Computed values

We ran SevenNet-0 (machine-learned potential) on Y2Re4SiGeC2 (space group Amm2) ((001) in-plane biaxial strain of +1.6%) and found that its volume is 16.2 A^3/atom.